Calculated properties

We ran DFT (r2SCAN) on the (010) surface of ZrTi3N (Cmcm) and found that its surface energy per unit area is 1.8 J m-2.
We ran DFT (r2SCAN) on the (312) surface of GaAl4Sb5 (I-4) and found that its surface energy per unit area is 0.6 J m-2.
We ran r²SCAN+rVV10 on the (110) surface of Ba3Pb2(BO3)3Cl (C2221) and found that its surface energy per unit area is 0.9 J m-2.
We ran DFT (r2SCAN) on the (312) face of ordered Hg0.2Cd0.8Te (I-4) and found that its surface energy per unit area is 0.2 J m-2.